formula, symmetry, functional, result
Ti8VBi2 intermetallic, C2/m, r2SCAN meta-GGA, formation energy -0.06 eV/atom
cesium gallium actinium iodide (Cs2GaAcI6), C2/m, r²SCAN+rVV10, mean Bader basin volume (Cs) 44.6 Å³; mean Bader basin volume (Ga) 23.4 Å³; mean Bader basin volume (Ac) 26.7 Å³; mean Bader basin volume (I) 57.7 Å³
Sc2Mo, P4/nmm, r2SCAN meta-GGA, states at the Fermi level 0.76 per eV per atom
sillenite-type Bi12VO20, -, r²SCAN+U, states at the Fermi level per eV per atom of its element (Bi 6s) 0.019; states at the Fermi level per eV per atom of its element (Bi 6p) 0.33; states at the Fermi level per eV per atom of its element (V 3d) 1.09; states at the Fermi level per eV per atom of its element (O 2p) 0.054